First-principles data

When Sr2Ag2Sn [C2/c] is calculated with DFT (r2SCAN), the field gradient Vzz (Sn) is 3.68 ×10²¹ V/m² and the field gradient's asymmetry (Sn) is 0.33.

We ran r2SCAN+rVV10 on C₁₃H₉ClO₂ [P1̄, triclinic] and found that its field gradient Vzz (Cl) is 34.8 ×10²¹ V/m², its field gradient's asymmetry (Cl) is 0.10, its quadrupole coupling size (Cl) is 68.7 MHz and its highest NQR line (Cl) is 34.4 MHz.

We ran DFT (r2SCAN) on SrHfO₃ [P4/mbm, tetragonal] and found that its field gradient Vzz (Sr) is 8.42 ×10²¹ V/m², its field gradient's asymmetry (Sr) is 0.42, its quadrupole coupling size (Sr) is 62.1 MHz, its highest NQR line (Sr) is 10.2 MHz, its field gradient Vzz (Hf) is 0.98 ×10²¹ V/m² and its field gradient's asymmetry (Hf) is 0.00.

We ran DFT (r2SCAN) on Y₃Mg₃NiPt₂ [P6̄2m, hexagonal] and found that its field gradient Vzz (Ni) is 1.03 ×10²¹ V/m², its field gradient's asymmetry (Ni) is 0.00, its quadrupole coupling size (Ni) is 4.05 MHz and its highest NQR line (Ni) is 2.03 MHz.

When K2GeAs2 [Ibam] is calculated with r2SCAN+rVV10, the field gradient Vzz (K) is 2.19 ×10²¹ V/m², the field gradient's asymmetry (K) is 0.46, the quadrupole coupling size (K) is 3.20 MHz, the highest NQR line (K) is 1.65 MHz, the field gradient Vzz (Ge) is 0.75 ×10²¹ V/m² and the field gradient's asymmetry (Ge) is 0.59.

We ran DFT (r2SCAN) on Ta₆MoPt [I4/mmm, tetragonal] and found that its field gradient Vzz (Mo) is -17.3 ×10²¹ V/m², its field gradient's asymmetry (Mo) is 0.00, its quadrupole coupling size (Mo) is 9.19 MHz and its highest NQR line (Mo) is 2.76 MHz.

When perovskite NaMgH₃ is calculated with DFT (r2SCAN), the field gradient Vzz (Na) is -0.45 ×10²¹ V/m², the field gradient's asymmetry (Na) is 0.69, the quadrupole coupling size (Na) is 1.12 MHz, the highest NQR line (Na) is 0.606 MHz, the field gradient Vzz (Mg) is 0.107 ×10²¹ V/m² and the field gradient's asymmetry (Mg) is 0.49.

We ran r2SCAN+rVV10 on C₃₀H₂₄N₁₀O₂ [P1̄, triclinic] and found that its field gradient Vzz (O) is 14.8 ×10²¹ V/m², its field gradient's asymmetry (O) is 0.73, its quadrupole coupling size (O) is 9.15 MHz and its highest NQR line (O) is 2.53 MHz.

When Sr2NiSi [R3m] is calculated with r2SCAN+rVV10, the field gradient Vzz (Ni) is 3.66 ×10²¹ V/m², the field gradient's asymmetry (Ni) is 0.00, the quadrupole coupling size (Ni) is 14.3 MHz, the highest NQR line (Ni) is 7.16 MHz, the field gradient Vzz (Si) is 1.67 ×10²¹ V/m² and the field gradient's asymmetry (Si) is 0.00.

When Li₆FeBr₆Cl₂ [I4/mmm, tetragonal] is calculated with r2SCAN+U, the field gradient Vzz (Fe) is 20.3 ×10²¹ V/m², the field gradient's asymmetry (Fe) is 0.04, the field gradient Vzz (Cl) is -0.117 ×10²¹ V/m², the field gradient's asymmetry (Cl) is 0.17, the quadrupole coupling size (Cl) is 0.231 MHz and the highest NQR line (Cl) is 0.116 MHz.

When Rb₂KAmCl₆ [R3̄m, rhombohedral] is calculated with r2SCAN+rVV10, the field gradient Vzz (Rb) is -0.196 ×10²¹ V/m², the field gradient's asymmetry (Rb) is 0.00, the quadrupole coupling size (Rb) is 0.633 MHz, the highest NQR line (Rb) is 0.317 MHz, the field gradient Vzz (K) is -1.72 ×10²¹ V/m² and the field gradient's asymmetry (K) is 0.00.

We ran DFT (r2SCAN) on Ni₃V₂S₈ [Pbam, orthorhombic] and found that its field gradient Vzz (V) is -4.10 ×10²¹ V/m², its field gradient's asymmetry (V) is 0.53, its quadrupole coupling size (V) is 5.16 MHz and its highest NQR line (V) is 1.07 MHz.

When Ti₃PtN [Cmcm, orthorhombic] is calculated with DFT (r2SCAN), the field gradient Vzz (N) is -0.38 ×10²¹ V/m², the field gradient's asymmetry (N) is 0.14, the quadrupole coupling size (N) is 0.186 MHz and the highest NQR line (N) is 0.146 MHz.

We ran DFT (r2SCAN) on Ba2Pd4AuSb3 [P-4m2] and found that its field gradient Vzz (Ba) is 1.18 ×10²¹ V/m², its field gradient's asymmetry (Ba) is 0.27, its quadrupole coupling size (Ba) is 6.72 MHz and its highest NQR line (Ba) is 3.40 MHz.

We ran DFT (r2SCAN) on ZrRh4Zn3 [P4/mmm] and found that its field gradient Vzz (Zr) is 0.29 ×10²¹ V/m², its field gradient's asymmetry (Zr) is 0.00, its quadrupole coupling size (Zr) is 1.24 MHz, its highest NQR line (Zr) is 0.371 MHz, its field gradient Vzz (Rh) is -2.93 ×10²¹ V/m² and its field gradient's asymmetry (Rh) is 0.44.

When AgBi2ScS5 [Cmc21] is calculated with DFT (r2SCAN), the field gradient Vzz (Ag) is -7.82 ×10²¹ V/m², the field gradient's asymmetry (Ag) is 0.38, the field gradient Vzz (Sc) is -1.31 ×10²¹ V/m², the field gradient's asymmetry (Sc) is 0.90, the quadrupole coupling size (Sc) is 6.96 MHz and the highest NQR line (Sc) is 1.36 MHz.

When Rb₃Mn₂GeBr₉ [P3̄m1, trigonal] is calculated with r2SCAN+U+rVV10, the field gradient Vzz (Mn) is 0.051 ×10²¹ V/m², the field gradient's asymmetry (Mn) is 0.00, the quadrupole coupling size (Mn) is 0.408 MHz, the highest NQR line (Mn) is 0.122 MHz, the field gradient Vzz (Ge) is 0.048 ×10²¹ V/m² and the field gradient's asymmetry (Ge) is 0.00.

When NaPbPdF₆ [P4₂nm, tetragonal] is calculated with DFT (r2SCAN), the field gradient Vzz (Na) is -0.62 ×10²¹ V/m², the field gradient's asymmetry (Na) is 0.89, the quadrupole coupling size (Na) is 1.57 MHz, the highest NQR line (Na) is 0.882 MHz, the field gradient Vzz (Pb) is 12.7 ×10²¹ V/m² and the field gradient's asymmetry (Pb) is 0.30.

When Tutton salt K₂Cu(SO₄)₂·6H₂O is calculated with r2SCAN+U, the field gradient Vzz (K) is 0.73 ×10²¹ V/m², the field gradient's asymmetry (K) is 0.86, the quadrupole coupling size (K) is 1.07 MHz, the highest NQR line (K) is 0.598 MHz, the field gradient Vzz (Cu) is -20.7 ×10²¹ V/m² and the field gradient's asymmetry (Cu) is 0.93.

When Nb2MoO8 [P1] is calculated with DFT (r2SCAN), the field gradient Vzz (Mo) is 8.65 ×10²¹ V/m², the field gradient's asymmetry (Mo) is 0.99, the quadrupole coupling size (Mo) is 4.60 MHz and the highest NQR line (Mo) is 1.22 MHz.

We ran DFT (r2SCAN) on Hf₆ON [P3̄1c, trigonal] and found that its field gradient Vzz (Hf) is -13.4 ×10²¹ V/m², its field gradient's asymmetry (Hf) is 0.32, its quadrupole coupling size (Hf) is 1094 MHz, its highest NQR line (Hf) is 232 MHz, its field gradient Vzz (O) is -0.16 ×10²¹ V/m² and its field gradient's asymmetry (O) is 0.00.

When AgHgInF₆ [P4₂nm, tetragonal] is calculated with DFT (r2SCAN), the field gradient Vzz (Ag) is 3.58 ×10²¹ V/m², the field gradient's asymmetry (Ag) is 0.73, the field gradient Vzz (In) is 4.56 ×10²¹ V/m², the field gradient's asymmetry (In) is 0.26, the quadrupole coupling size (In) is 85.1 MHz and the highest NQR line (In) is 14.1 MHz.

When CaNb4O11 [P6322] is calculated with DFT (r2SCAN), the field gradient Vzz (Ca) is -0.045 ×10²¹ V/m², the field gradient's asymmetry (Ca) is 0.00, the quadrupole coupling size (Ca) is 0.044 MHz and the highest NQR line (Ca) is 0.009 MHz.

When Y₆RuAg₅ [Cmmm, orthorhombic] is calculated with DFT (r2SCAN), the field gradient Vzz (Ru) is -1.71 ×10²¹ V/m², the field gradient's asymmetry (Ru) is 0.23, the quadrupole coupling size (Ru) is 19.1 MHz and the highest NQR line (Ru) is 5.66 MHz.